OFR2 gives cubic La3CoSn [#221] ((111)-plane biaxial strain: +0.8%) a density of states within about 0.2 eV of the Fermi level of 0.721 states/eV per atom, an energy relative to the unstrained cell of 1.080 meV/atom and a mean in-plane stress, positive in tension of 0.878 GPa.